First-principles data

| compound | system | theory | remark | shortest bond length N-Si [Å] | longest bond length N-Si [Å] | bond length N-Zn (to the adsorbate) [Å] |
|---|---|---|---|---|---|---|
| bare β-Si3N4(0001) | surface N atom (bonded to 3 Si, and to Zn of the adsorbate; 1.7 Å below the adsorbate-free surface's top heavy atom) beside reacted ZnEt2 (split into C2H5Zn (on N and Si) and C2H5 (on Si)), coverage 0.67 per nm² | r²SCAN+rVV10 | the surface is metastable, as it has a lower form; other products may be lower | 1.75 | 1.76 | 2.27 |